DFT results

We ran HSE06@PBE on ordered Mg₀.₅Zn₀.₅F₂ (Cmmm) (+0.8% uniaxial strain along [010]) and found that its calculated electronic band gap is 7.7 eV.
When HfSnS2Se2 (Pm) (+2.4% biaxial strain in the (100) plane, other dimensions held) is calculated with HSEsol, the calculated electronic band gap is 0.2 eV.
When Mg₃Zn₅S₄Se₄ (Pm) (+0.75% uniaxial strain along [010]) is calculated with PBE+D3, the me* is 0.16 m_e.
We ran DFT-PBEsol on AlInGa₂P₃As (Imm2) and found that its volume per atom is 22 A^3/atom.
We ran DFT-PBEsol on CdMnSe₂ (Cm) (+0.75% uniaxial strain along [001]) and found that its net magnetic moment μ is 0.0 Bohr magnetons per atom.
We ran DFT-PBEsol on SnGeSi₂O₈ (C2) (+3% biaxial strain in the (001) plane) (remark: doubtful: it includes the strain energy of another functional's geometry) and found that its strain-induced change in total energy is 6.385 meV per atom.
We ran SevenNet-l3i5 (machine-learned potential) on HfGeSi2O8 (P2) and found that its lowest zone-centre optic mode frequency (negative when imaginary) is 124.5 cm⁻¹.
We ran DFT-PBEsol on AuPd₃Sn₄ (C2/m) and found that its average Pd-site bond length (8 nearest neighbors) is 2.741 Å.
When Pb5SeTe4 (I4/mmm) is calculated with DFT-PBEsol, the a-axis length is 4.515 Å, the unit-cell parameter c is 31.86 Å, the mass per unit volume is 8.313 g/cm^3 and the ⟨dNN⟩ is 3.148 Å.
When a two-dimensional (2D) nanosheet of Sb₂OTe₂ is calculated with DFT-PBE, the a-axis length is 4.303 Å, the unit-cell edge length b is 11.36 Å, the ⟨dNN⟩ is 2.501 Å, the vertical height h between the lowest and highest atoms is 4.153 Å, the smallest first-neighbour distance of tellurium is 2.787 Å and the longest Te bond length in the first coordination shell is 3.076 Å.
We ran DFT-PBE on cubic ZrO2 (Fm-3m) (at 6 GPa) (remark: without LO-TO splitting) and found that its top zone-centre optical mode is 569 cm⁻¹. As measured, ZrO2 (monoclinic, P21/c) at ambient pressure has a highest zone-centre phonon of 757 cm⁻¹ (highest Raman-active mode, Raman spectroscopy).
When Sc₂AlN₃ (P-3m1) (+2.4% uniaxial strain along [0001]) is calculated with GW (G0W0@PBEsol), the calculated electronic band gap is 1.5 eV.
We ran PET-MAD-S 1.6 (machine-learned potential) on TiW₄Ru₅ (P4/mmm) (+1.6% biaxial strain in the (001) plane) and found that its volume per atom is 15 A^3/atom.
We ran rSCAN on rhombohedral BiFeO₃ (R3c) (remark: doubtful: it includes the strain energy of another functional's geometry) and found that its formation energy per atom is -1.5 eV per atom.
We ran DFT-PBE on Ta₄WVC₆ (P3m1) (-2.4% biaxial strain in the (0001) plane) and found that its DOS within ~0.4 eV of EF is 0.375 states/eV per atom, its strain-induced change in total energy is 24.36 meV per atom and its half-trace of the in-plane stress tensor (compression negative) is -15.06 GPa.
When GaAl₂PAs₂ (P3m1) is calculated with SevenNet-l3i5 (machine-learned potential), the volume per atom is 23 A^3/atom.